NbFe2 (space group Fd-3m, cubic), copper incorporated on the iron sublattice, 1 out of 16 by DFT (r2SCAN) (remark: doubtful) => total spin moment ms of the cell 31.11 μ_B
Pd5AuIn3 (space group P6_3/mcm, hexagonal), copper incorporated on the palladium sublattice (14-fold site), 1 out of 20 by r2SCAN+SOC => density of electronic states g(E) within roughly 0.4 eV on either side of the Fermi level 0.342 states/eV per atom
ZrBrCl (space group R3m, rhombohedral), sheet, 4 layers thick by HSE06+D3(BJ) => calculated direct band gap 1.045 eV, hole effective mass (harmonic mean over directions) 0.405 m_e
NbPtSi (space group Pnma, orthorhombic) by DFT (LDA) => density of electronic states g(E) within roughly 0.4 eV on either side of the Fermi level 0.577 states/eV per atom
PtAg2Cu4 (space group R3m), (11-20) surface, 4.1 Å film by N12 => E_vac − EF 4.18 eV
In7P6Sb (space group P1, triclinic), neutral phosphorus-site vacancy (site 6 of 6), 28-atom cell, chemical potentials of the pure elements by DFT-PBEsol => ΔEf 2.47 eV
HfS2 (space group R-3m) by HSE06+D3 => calculated direct band gap 2.952 eV, hole effective mass (harmonic mean over directions) 0.370 m_e
LiFeSn2O6 (space group C2/c, monoclinic) by rigid-ion Morse (force field) (remark: not the ground state) => softest optical mode frequency at q = 0 (negative if unstable) 69.84 1/cm
melilite Sr2CoGe2O7, neutral oxygen-site vacancy (next to 2 Ge), 48-atom cell, chemical potentials of the pure elements by DFT-PBEsol => ΔEf 3.43 eV
Mo2SSeTe2 (space group Cm, monoclinic) by r2SCAN+D3(BJ) => hole effective mass (harmonic mean over directions) 1.212 m_e
ZnIn2VO6 (space group P1), neutral In vacancy (site 1 of 2), 30-atom cell, from the pure elements by r2SCAN+D3(BJ)-ATM => ΔEf 2.82 eV
Mg2RhNiSb2 (space group Ibam, orthorhombic), (010)-oriented surface, d_slab = 6.2 Å by DFT (r2SCAN) => surface energy 0.66 J m-2